First-principles data

a single W adatom on Cu(111) with 0.25 ML Cr substituted into the top layer was studied in GGA-PBEsol (remark: functionals disagree on its spin; the added element's arrangement is assumed), where its d(ad–Cr), shortest, most stable site equals 1.95 angstrom, its height above the topmost atom of the clean surface at the most stable adsorption site equals 1.46 angstrom, its net Bader charge at the lowest-energy adsorption site equals 0.19 e and its adatom local spin magnetic moment, magnitude, by Hirshfeld analysis at the energetically most favourable site equals 0.25 μB.